Computed values

With DFT-LDA, we obtain for trigonal As4 Ga6 P1 Sb1 in P3m1 an enthalpy of formation of -0.27 eV per atom.